DFT results

Si(001)-(2×1), bare except at the reaction site, reaction Al(CH3)2* → AlCH3* + CH3* (decomposition of an adsorbed fragment; the group's CH3 moves to a surface Si atom that is three or more bonds from its site, and its Al atom bonds to a surface Si atom that is two bonds from its site) at the two atoms of one dimer (Si-Al(CH3)2 and Si-CH3), cell cross-section 2.36 nm² parallel to the surface | rev-vdW-DF2//r2SCAN+rVV10 (remark: not checked against measurements; the surface rearranged as it relaxed) | reaction energy (to the product, at the best site found) -1.27 eV
F at the Mo(110)/bcc Ta(110) coincidence interface, most favourable solute site, one atom per 0.63 nm² of interface, 9:8 surface-cell matching, twisted by 19.5°, Ta lattice strained 1.1% and 1.1% | DFT-r2SCAN (remark: an idealized interface, with no sites tried inside the Ta; an atom of the conductor has entered the other material; a lower, rearranged form isn't counted) | shortest F-Ta distance from the solute 2.15 Å | shortest F-Mo distance from the solute 2.70 Å | Bader charge of the F solute -0.84 e | Voronoi volume of the F solute 15.1 Å³
gaseous AsO2H, name: hydridodioxoarsenic | ωB97X-D3(BJ) | zero-point energy 0.375 eV
Mg and W co-doped wurtzite AlN (6.25% and 2.08% of cation sites, respectively), σ = 0, single SQS configuration, Al44Mg3WN48 | r2SCAN+rVV10 | effective coordination number of N 3.9 | mean bond length of N 1.896 Å